Calculated properties

With PET-OMat-S (machine-learned potential), we obtain for SnSi₅C₃Ge₃ (Pm, monoclinic) a formation energy per atom of 0.32 eV per atom.

Calculations on monoclinic K₂TeCl₆ with PBEsol yield a formation energy per atom of -1.32 eV per atom.

With PBEsol, we obtain for ScTaO4 (Cmc21) (remark: doubtful: it includes the strain energy of another functional's geometry) a formation energy per atom of -3.15 eV per atom.

With PBEsol, we obtain for Li₂BiSbS₆ (R3̄, rhombohedral) a formation energy per atom of -0.29 eV per atom.

Calculations on HoNi₄B (P6/mmm, hexagonal) with PBE yield a formation energy per atom of -0.51 eV per atom.

With PBEsol, we obtain for AgGaOSe (Pm, monoclinic) a formation energy per atom of -0.63 eV per atom.

With PBE, we obtain for CsFeTe2 (C2/c) a formation energy per atom of -0.52 eV per atom.

Calculations on B₄C₂Sn (R3m, rhombohedral) with PET-OMAD-S (machine-learned potential) (remark: doubtful: it includes the strain energy of another functional's geometry) yield a formation energy per atom of 0.74 eV per atom.

Calculations on ordered Ta₀.₄Nb₀.₆C (P6̄m2, hexagonal) with PBE (remark: doubtful: it includes the strain energy of another functional's geometry) yield a formation energy per atom of -0.22 eV per atom.

Calculations on InGa₂As₃ (C222₁, orthorhombic) with MACE-MPA-0+D3(BJ) (machine-learned potential) yield a formation energy per atom of -0.26 eV per atom.

With PBE, we obtain for PdPtSi (P-62m) (remark: doubtful: it includes the strain energy of another functional's geometry) a formation energy per atom of -0.68 eV per atom.

With LDA, we obtain for PbGe₉ (Imm2, orthorhombic) a formation energy per atom of 0.08 eV per atom.

With PET-OMat-S (machine-learned potential), we obtain for GeAs₂S₂Te₂ (Imm2, orthorhombic) a formation energy per atom of 0.04 eV per atom.

Calculations on LiCuCl₂ (P4/mmm, tetragonal) with PBE yield a formation energy per atom of -1.04 eV per atom.

With PBE, we obtain for GaBSb2 (P3m1) a formation energy per atom of 0.30 eV per atom.

Calculations on InBPAs (P3m1, trigonal) with PBE yield a formation energy per atom of 0.12 eV per atom.